First-principles data

- TiMn2 in R-3m, double counting: fixed, bands: pbesol, kelvin: 600: PBEsol+DMFT at 600 K with a fixed double counting, paramagnetic paramagnetic DMFT band gap 0.0 eV, DMFT mass renormalization 1.90, DMFT Sommerfeld coefficient per mole of formula units 27.8 mJ/(mol K²), largest long-time local moment (z component, paramagnetic DMFT) 1.00 μB, largest unscreened (instantaneous) local moment along one axis within DMFT 2.29 μB
- tetragonal Mn5V7C4 in P4/mmm, tetragonal, double counting: fixed, bands: pbesol, kelvin: 600: PBEsol+DMFT at 600 K with a fixed double counting, paramagnetic paramagnetic DMFT band gap 0.0 eV, DMFT mass renormalization 1.43, DMFT Sommerfeld coefficient per mole of formula units 57.5 mJ/(mol K²), largest long-time local moment (z component, paramagnetic DMFT) 0.51 μB, largest unscreened (instantaneous) local moment along one axis within DMFT 2.00 μB
- MnFe3Si4 in R3, double counting: fixed, bands: r2scan, kelvin: 600: r2SCAN+DMFT at 600 K with a fixed double counting, paramagnetic paramagnetic DMFT band gap 0.0 eV, DMFT mass renormalization 1.48, DMFT Sommerfeld coefficient per mole of formula units 17.5 mJ/(mol K²), largest long-time local moment (z component, paramagnetic DMFT) 0.49 μB
- Cr2Co3H6 in C2/m, double counting: fixed, bands: r2scan, kelvin: 600: r2SCAN+DMFT at 600 K with a fixed double counting, paramagnetic paramagnetic DMFT band gap 0.0 eV, largest long-time local moment (z component, paramagnetic DMFT) 1.06 μB, largest unscreened (instantaneous) local moment along one axis within DMFT 2.31 μB
- tetragonal Al4CoFe3 in P4/mmm, tetragonal: r2SCAN+DMFT at 600 K with a fixed double counting, paramagnetic paramagnetic DMFT band gap 0.0 eV, largest unscreened (instantaneous) local moment along one axis within DMFT 1.88 μB, largest long-time local moment (z component, paramagnetic DMFT) 1.09 μB
- rhombohedral ZnCo in R-3m, rhombohedral: r2SCAN+DMFT at 600 K with a fixed double counting, paramagnetic paramagnetic DMFT band gap 0.0 eV, largest unscreened (instantaneous) local moment along one axis within DMFT 1.45 μB, largest long-time local moment (z component, paramagnetic DMFT) 0.50 μB
- monoclinic Al6Cr8Zr3ScC6 in Cm, monoclinic, double counting: fixed, bands: pbesol, kelvin: 600: PBEsol+DMFT at 600 K with a fixed double counting, paramagnetic paramagnetic DMFT band gap 0.0 eV, DMFT mass renormalization 1.43, DMFT Sommerfeld coefficient per mole of formula units 68.7 mJ/(mol K²), largest long-time local moment (z component, paramagnetic DMFT) 0.51 μB, largest unscreened (instantaneous) local moment along one axis within DMFT 2.00 μB
- triclinic Al8Fe4La in P1, triclinic, double counting: fixed, kelvin: 600: PBEsol+DMFT at 600 K with a fixed double counting, paramagnetic paramagnetic DMFT band gap 0.0 eV, DMFT mass renormalization 2.90, DMFT Sommerfeld coefficient per mole of formula units 113.7 mJ/(mol K²), long-lived local magnetic moment (DMFT) 1.80 μB, instantaneous local moment (DFT+DMFT) 2.32 μB
- tetragonal In2V5Nb in P-4m2, tetragonal, double counting: fixed, bands: r2scan, kelvin: 600: r2SCAN+DMFT at 600 K with a fixed double counting, paramagnetic paramagnetic DMFT band gap 0.0 eV, largest long-time local moment (z component, paramagnetic DMFT) 0.64 μB, largest unscreened (instantaneous) local moment along one axis within DMFT 1.99 μB
- Fe13Co2Rh5 in I4/mmm, double counting: fixed, bands: r2scan, kelvin: 600: r2SCAN+DMFT at 600 K with a fixed double counting, paramagnetic paramagnetic DMFT band gap 0.0 eV, largest long-time local moment (z component, paramagnetic DMFT) 2.52 μB, largest unscreened (instantaneous) local moment along one axis within DMFT 2.76 μB
- orthorhombic Al3Mn4Mo2C3 in Cmcm, orthorhombic, j: 0.72, double counting: fixed, bands: r2scan, kelvin: 600: r2SCAN+DMFT at 600 K with J = 0.72 eV and a fixed double counting, paramagnetic paramagnetic DMFT band gap 0.0 eV, largest long-time local moment (z component, paramagnetic DMFT) 0.82 μB, largest unscreened (instantaneous) local moment along one axis within DMFT 2.10 μB
- rhombohedral Co3MnHfSc in R3m, rhombohedral, double counting: fixed, bands: pbesol, kelvin: 600: PBEsol+DMFT at 600 K with a fixed double counting, paramagnetic paramagnetic DMFT band gap 0.0 eV, long-lived local magnetic moment (DMFT) 2.05 μB, instantaneous local moment (DFT+DMFT) 2.72 μB
- orthorhombic PdSi2P3 in Imm2, orthorhombic: PBEsol+DMFT at 600 K with a fixed double counting, paramagnetic paramagnetic DMFT band gap 0.0 eV, DMFT mass renormalization 1.03, DMFT Sommerfeld coefficient per mole of formula units 1.7 mJ/(mol K²), largest unscreened (instantaneous) local moment along one axis within DMFT 0.75 μB, largest long-time local moment (z component, paramagnetic DMFT) 0.02 μB
- tetragonal AlFeGe in P4/nmm, tetragonal, double counting: fixed, bands: pbesol, kelvin: 600: PBEsol+DMFT at 600 K with a fixed double counting, paramagnetic paramagnetic DMFT band gap 0.0 eV, DMFT mass renormalization 1.49, DMFT Sommerfeld coefficient per mole of formula units 7.7 mJ/(mol K²), largest long-time local moment (z component, paramagnetic DMFT) 0.42 μB, largest unscreened (instantaneous) local moment along one axis within DMFT 1.73 μB
- Mn3FeBe2B4 in Amm2, double counting: fixed, bands: pbesol, kelvin: 600: PBEsol+DMFT at 600 K with a fixed double counting, paramagnetic paramagnetic DMFT band gap 0.0 eV, DMFT mass renormalization 1.59, DMFT Sommerfeld coefficient per mole of formula units 21.8 mJ/(mol K²), largest long-time local moment (z component, paramagnetic DMFT) 0.53 μB, largest unscreened (instantaneous) local moment along one axis within DMFT 1.80 μB
- Dy2Mn3Co7 in P-3m1, double counting: fixed, kelvin: 600: r2SCAN+DMFT at 600 K with a fixed double counting, paramagnetic (remark: 4f levels left out; 4f moments left out) paramagnetic DMFT band gap 0.0 eV, largest long-time local moment (z component, paramagnetic DMFT) 3.71 μB, largest unscreened (instantaneous) local moment along one axis within DMFT 3.84 μB